Computed values

When KTi5TaSi10As2 (space group Imm2) is calculated with r2SCAN, the magnetic moment is 0.00 μB per atom.
When NaLu4Si8PON16 (space group P1) is calculated with r2SCAN, the magnetic moment is 0.00 μB per atom.
When CuSc5S8 (space group F-43m) is calculated with r2SCAN, the magnetic moment is 0.00 μB per atom.
We ran r2SCAN on Ti5TcO12 (space group P-421m) and found that its magnetic moment is 0.00 μB per atom.